a-InGaZnO4 cooled at a rate of 270 × 10¹² K/s, O atom (neighbours Ga at 1.85 Å (which has 4 O), Ga at 1.87 Å (3 O), Zn at 1.99 Å (4 O); 2.69 Å from the defect) at an O vacancy (charge +1; the missing O was bonded to 1 In, 1 Ga and 2 Zn; nearest metals Ga at 1.8 Å, In at 2.1 Å, Zn at 2.3 Å, Zn at 2.5 Å and In at 3.6 Å) by r²SCAN (remark: not checked against measurements; a learned potential made the glass; this form is never the stable one in HSE06) → oxygen-17 isotropic hyperfine coupling (HFC) -42.6 MHz, ¹⁷O hyperfine coupling A_xx (smallest-magnitude principal value) -34.5 MHz, ¹⁷O hyperfine principal value (intermediate in magnitude) -34.7 MHz, ¹⁷O hyperfine principal value (largest in magnitude) -58.7 MHz